the reaction Mo((CH3)3CN)2(N(CH3)2)2(NH3)* → Mo((CH3)3CN)2(HN(CH3)2)(N(CH3)2)(NH2)* on Mo/N-terminated β-Mo2N(001) by harmonic transition-state theory on r2SCAN+rVV10//rev-vdW-DF2 (remark: the same calculation in rev-vdW-DF2 missed its lab check on barriers; the program warned about an electronic state; only an estimate, as no saddle converged; further bonds break past the saddle) => log10 of the forward rate coefficient in s⁻¹ at 200 °C 1.8, log10 of the forward rate coefficient in s⁻¹ at 300 °C 3.8, log10 of the forward rate coefficient in s⁻¹ at 400 °C 5.1, log10 kb(300 °C) in s⁻¹, backward reaction 3.7
reaction Mo((CH3)3CN)2(N(CH3)2)2* → Mo((CH3)3CN)2(CH3NCH2)(N(CH3)2)* + H* on Mo(110) precovered with 9.1 NH per nm², surface cell area 1.75 nm² by harmonic transition-state theory on rev-vdW-DF2 (remark: this method missed its lab check on clean surfaces' barriers; it may split as it lands; the layer rearranges into a higher form than its reference, and a lower one may exist; may be too fast, as any rise to the separated fragments isn't counted) => log10 of the forward rate coefficient in s⁻¹ at 200 °C -1.9, log10 of the forward rate coefficient in s⁻¹ at 300 °C -0.6, log10 of the forward rate coefficient in s⁻¹ at 400 °C 0.4
reaction Al(CH3CH(CH2)CH3)(dmap)* → Al(CH3CH(CH2)CH3)* + dmap* on Al-terminated θ-CuAl2(001), dmap: 1-dimethylamino-2-propoxide by harmonic transition-state theory on RPBE//rev-vdW-DF2 (remark: DFT didn't follow the whole path) => log10 of the forward rate coefficient in s⁻¹ at 200 °C 3.4, log10 of the forward rate coefficient in s⁻¹ at 300 °C 5.1, log10 of the forward rate coefficient in s⁻¹ at 400 °C 6.3, common logarithm of the rate constant of the back reaction in s⁻¹ per site, at 300 °C and unit coverages 6.3
CH2CH(CH2)O* + O* → CH2CH(CH)O* + OH* on Ir(211) by harmonic transition-state theory on r2SCAN+rVV10//rev-vdW-DF2 (remark: the same calculation in rev-vdW-DF2 missed its lab check on barriers) => lg(kf/s⁻¹) at 200 °C, site-normalised, unit coverages -4.1, lg(kf/s⁻¹) at 300 °C, site-normalised, unit coverages -1.1, lg(kf/s⁻¹) at 400 °C, site-normalised, unit coverages 1.0, common logarithm of the rate constant of the back reaction in s⁻¹ per site, at 300 °C and unit coverages -4.0
splitting of SiFCH3* into CH3* and SiF* on the tetragonal MoSi2(112) surface with silicon as the outermost layer by harmonic transition-state theory on rev-vdW-DF2 (remark: this method missed its lab check on barriers) => log10 of the forward rate coefficient in s⁻¹ at 200 °C 0.6, log10 of the forward rate coefficient in s⁻¹ at 300 °C 2.7, log10 of the forward rate coefficient in s⁻¹ at 400 °C 4.2
breakdown of Rh(CH2CHCH)(CO)2 already adsorbed on rhodium (211) into Rh(CO)2* and CH2CHCH* by harmonic transition-state theory on r2SCAN+rVV10//rev-vdW-DF2 (remark: the same calculation in rev-vdW-DF2 missed its lab check on barriers; the slab's lower magnetic state isn't used) => log10 of the forward rate coefficient in s⁻¹ at 200 °C 10.5, log10 of the forward rate coefficient in s⁻¹ at 300 °C 11.0, log10 of the forward rate coefficient in s⁻¹ at 400 °C 11.3, common logarithm of the rate constant of the back reaction in s⁻¹ per site, at 300 °C and unit coverages 9.7
TaCl2(a) + H(a) → TaCl(a) + HCl(a) on Al3Ta(110) (Al-terminated) by harmonic transition-state theory on rev-vdW-DF2 (remark: this method missed its lab check on barriers; only an estimate, as no saddle converged) => lg(kf/s⁻¹) at 200 °C, site-normalised, unit coverages -7.2, lg(kf/s⁻¹) at 300 °C, site-normalised, unit coverages -3.5, lg(kf/s⁻¹) at 400 °C, site-normalised, unit coverages -0.8, common logarithm of the rate constant of the back reaction in s⁻¹ per site, at 300 °C and unit coverages 10.5
loss of one Br atom from adsorbed BH2Br to the W(110) surface, leaving BH2* and Br* by harmonic transition-state theory on rev-vdW-DF2 (remark: this method missed its lab check on barriers) => log10 of the forward rate coefficient in s⁻¹ at 200 °C 12.5, log10 of the forward rate coefficient in s⁻¹ at 300 °C 12.6, log10 of the forward rate coefficient in s⁻¹ at 400 °C 12.7, common logarithm of the rate constant of the back reaction in s⁻¹ per site, at 300 °C and unit coverages 3.6, common logarithm of the reaction probability per molecule striking the surface from the gas at 300 °C 0.0
loss of one I atom from adsorbed CoI2 to the Co(0001) surface, leaving CoI* and I* by harmonic transition-state theory on optB88-vdW//rev-vdW-DF2 (remark: the same calculation in rev-vdW-DF2 missed its lab check on barriers; no saddle was found on the path) => log10 of the forward rate coefficient in s⁻¹ at 200 °C 11.4, log10 of the forward rate coefficient in s⁻¹ at 300 °C 11.8, log10 of the forward rate coefficient in s⁻¹ at 400 °C 12.1, common logarithm of the rate constant of the back reaction in s⁻¹ per site, at 300 °C and unit coverages 12.1
reaction Ti(Cp)* + H* → Ti* + CpH* on Si-terminated TiSi(210) (axes b < c < a) by harmonic transition-state theory on rev-vdW-DF2 (remark: this method missed its lab check on barriers; a lower minimum lies just before the saddle; only an estimate, as no saddle converged) => lg(kf/s⁻¹) at 200 °C, site-normalised, unit coverages -16.9, lg(kf/s⁻¹) at 300 °C, site-normalised, unit coverages -11.5, lg(kf/s⁻¹) at 400 °C, site-normalised, unit coverages -7.8
the reaction AlH(Me-amd)* → AlH* + Me-amd* on Al/Ni-terminated NiAl(110), Me-amd: N,N'-dimethylacetamidinate by harmonic transition-state theory on RPBE//rev-vdW-DF2 (remark: the saddle has no imaginary mode on a rigid slab) => log10 of the forward rate coefficient in s⁻¹ at 200 °C -14.6, log10 of the forward rate coefficient in s⁻¹ at 300 °C -10.4, log10 of the forward rate coefficient in s⁻¹ at 400 °C -7.4, common logarithm of the rate constant of the back reaction in s⁻¹ per site, at 300 °C and unit coverages 0.5
reaction SiCl2I* → SiCl2* + I* on Si-terminated ZrSi2(021) (axes c < a < b) by harmonic transition-state theory on optB88-vdW//rev-vdW-DF2 (remark: the same calculation in rev-vdW-DF2 missed its lab check on barriers) => log10 of the forward rate coefficient in s⁻¹ at 200 °C 11.4, log10 of the forward rate coefficient in s⁻¹ at 300 °C 11.6, log10 of the forward rate coefficient in s⁻¹ at 400 °C 11.7, common logarithm of the rate constant of the back reaction in s⁻¹ per site, at 300 °C and unit coverages 4.3
Ti(NH)F3* dissociation to Ti(NH)F2* + F* on the TiN(100) surface exposing both N and Ti by harmonic transition-state theory on rev-vdW-DF2 (remark: this method missed its lab check on barriers) => log10 of the forward rate coefficient in s⁻¹ at 200 °C -3.3, log10 of the forward rate coefficient in s⁻¹ at 300 °C -0.3, log10 of the forward rate coefficient in s⁻¹ at 400 °C 1.8, common logarithm of the rate constant of the back reaction in s⁻¹ per site, at 300 °C and unit coverages 5.6
decomposition of adsorbed Al(acac) to adsorbed Al and adsorbed acac on the (10-15) surface of ruthenium, acac: acetylacetonate by harmonic transition-state theory on optB88-vdW//rev-vdW-DF2 (remark: the same calculation in rev-vdW-DF2 missed its lab check on barriers; the barrier may be too low, as DFT didn't follow the whole path) => log10 of the forward rate coefficient in s⁻¹ at 200 °C 0.8, log10 of the forward rate coefficient in s⁻¹ at 300 °C 3.0, log10 of the forward rate coefficient in s⁻¹ at 400 °C 4.4, common logarithm of the rate constant of the back reaction in s⁻¹ per site, at 300 °C and unit coverages 6.3
the reaction CH3NCH2* → CH3NCH* + H* on N-terminated ε-TaN(10-11) by harmonic transition-state theory on optB88-vdW//rev-vdW-DF2 (remark: the same calculation in rev-vdW-DF2 missed its lab check on barriers) => log10 of the forward rate coefficient in s⁻¹ at 200 °C 8.9, log10 of the forward rate coefficient in s⁻¹ at 300 °C 9.6, log10 of the forward rate coefficient in s⁻¹ at 400 °C 10.1, common logarithm of the rate constant of the back reaction in s⁻¹ per site, at 300 °C and unit coverages 2.6, common logarithm of the reaction probability per molecule striking the surface from the gas at 300 °C 0.0
reaction Ti(N(CH3)2)4* → Ti(CH3NCH2)(N(CH3)2)3* + H* on Si-terminated C54-TiSi2(111) precovered with 17.6 Ti per nm², surface cell area 1.82 nm² by harmonic transition-state theory on rev-vdW-DF2 (remark: this method missed its lab check on clean surfaces' barriers; the program warned about an electronic state; the barrier may be too high, as the path starts above the reactants' lowest state; may be too fast, as any rise to the separated fragments isn't counted) => log10 of the forward rate coefficient in s⁻¹ at 200 °C 9.2, log10 of the forward rate coefficient in s⁻¹ at 300 °C 9.7, log10 of the forward rate coefficient in s⁻¹ at 400 °C 10.1